aqueous cleavage of the Ge-O bond of GeF3-OSiH3 (a cluster model of SiGe's oxide) by H2O2 (keeping its O-O bond), 3 extra explicit H2O, [etchant] = 1 M, associative pathway | LC-ωPBE-D3(BJ)/SMD//B3LYP-D4 (remark: this method missed its lab check) | ΔG‡ at 25 °C (maximum rise in G from the reactants or any prior on- or off-path minimum): 51.3 kJ mol⁻¹ | common logarithm of the transition-state theory (TST) rate per bond per second in 1 molar etchant at 25 °C: 3.8
cyclo[CH2CH2CH2CH2CH](ads) → cyclo[CH2CH2CH2CHCH](ads) + H(ads) over Al-terminated Al3Ti (110) | harmonic transition-state theory on r2SCAN+rVV10//rev-vdW-DF2 (remark: the same calculation in rev-vdW-DF2 missed its lab check on barriers) | log10 of the rate constant of the forward reaction in s⁻¹ at 200 °C: 3.0 | log10 of the rate constant of the forward reaction in s⁻¹ at 300 °C: 4.7 | log10 of the rate constant of the forward reaction in s⁻¹ at 400 °C: 5.9 | base-10 logarithm of the per-site reverse rate constant in s⁻¹ at 300 °C and unit coverages: 5.9
pristine W(110), reaction CoCp(CO)2 → C7H4CoO2* + H* (by C-H scission; CoCp(CO)2 = dicarbonyl(cyclopentadienyl)cobalt), surface cell area 1.13 nm² | rev-vdW-DF2//r2SCAN+rVV10 (remark: r2SCAN+rVV10 missed its lab check on barriers; the adsorbed molecule has a nearly broken bond) | E_TS − E_IS, with the adsorbed state as initial state (IS): 0.93 eV
CH2NCH2 adsorbed on Mo/N-terminated β-Mo2N(001) | rev-vdW-DF2 (remark: the program warned about an electronic state) | shortest C–Mo bond length between adsorbate and surface: 2.21 Å | shortest N–Mo bond length between adsorbate and surface: 2.15 Å | shortest H–Mo bond length between adsorbate and surface: 2.07 Å | longest intra-adsorbate C-H bond length: 1.15 Å | longest intra-adsorbate C-N bond length: 1.44 Å